First-principles data

* HfZrN2 (P4/mmm): PBE density of states within about 0.2 eV of the Fermi level 0.320 states/eV per atom, mean Fermi velocity 9.806 10⁵ m/s
* Zn3Pt3Si2 (zinc platinum silicide) (Pmmm), at 8 GPa: PBEsol density of states within about 0.2 eV of the Fermi level 0.277 states/eV per atom
* Pt2GeSi (Pmn21), -0.5% biaxial strain in the (010) plane: PBE density of states within about 0.2 eV of the Fermi level 0.243 states/eV per atom, energy relative to the unstrained cell 0.557 meV/atom, mean in-plane stress, positive in tension -1.042 GPa
* ordered Hf0.5Ti0.5CuGe (I4mm), +3.6% biaxial strain in the (110) plane, other dimensions held: PBEsol density of states within about 0.2 eV of the Fermi level 0.344 states/eV per atom, mean in-plane stress, positive in tension 11.34 GPa
* Ag-Cu-Al compound AgCu2Al (P-6m2): PBE (remark: doubtful) density of states within about 0.2 eV of the Fermi level 0.209 states/eV per atom
* Ag-Ni-Sn compound AgNiSn2 (P-3m1): PBEsol density of states within about 0.2 eV of the Fermi level 0.449 states/eV per atom, mean Fermi velocity 7.467 10⁵ m/s
* Li2AuGe (lithium gold germanide) (F-43m): RPBE density of states within about 0.2 eV of the Fermi level 0.255 states/eV per atom, mean Fermi velocity 9.781 10⁵ m/s
* ordered NiSi0.25Ge0.75 (Pm), +2.4% shear strain between [001] and [010]: optB88-vdW density of states within about 0.2 eV of the Fermi level 0.313 states/eV per atom, energy relative to the unstrained cell 1.731 meV/atom, shear stress 1.651 GPa
* FeB-type TiSi (Pnma), -0.8% uniaxial strain along [010]: r²SCAN density of states within about 0.2 eV of the Fermi level 0.280 states/eV per atom, energy relative to the unstrained cell 0.755 meV/atom, uniaxial stress, positive in tension -1.817 GPa
* NiAs-type molybdenum mononitride (P63/mmc): r²SCAN density of states within about 0.2 eV of the Fermi level 0.787 states/eV per atom
* MoWB8 (C2/m): PBEsol density of states within about 0.2 eV of the Fermi level 0.094 states/eV per atom
* Nb-W compound NbW (Cmmm): LDA density of states within about 0.2 eV of the Fermi level 0.567 states/eV per atom, mean Fermi velocity 8.208 10⁵ m/s
* KCuVN2 (potassium copper vanadium nitride) (P-4m2), -1.5% biaxial strain in the (001) plane, other dimensions held: r²SCAN density of states within about 0.2 eV of the Fermi level 0.244 states/eV per atom
* C1 Ge7 (P-43m): PBE density of states within about 0.2 eV of the Fermi level 0.095 states/eV per atom, shear modulus (Hill average) 48.15 GPa, Young's modulus (Hill average) 117.8 GPa, elastic constant C11 119.9 GPa, elastic constant C12 46.65 GPa, elastic constant C44 57.83 GPa
* Mn-Ir-Ni compound Mn6IrNi (P4/mmm): r²SCAN (remark: doubtful) density of states within about 0.2 eV of the Fermi level 0.949 states/eV per atom, spin polarisation near the Fermi level -4.79 %, largest spin moment on one atom 2.920 μB
* Rh-Cu-Al compound RhCuAl4 (P4/mmm): PBEsol (remark: doubtful: the k-mesh, or the interpolation on it, may be too coarse) density of states within about 0.2 eV of the Fermi level 0.467 states/eV per atom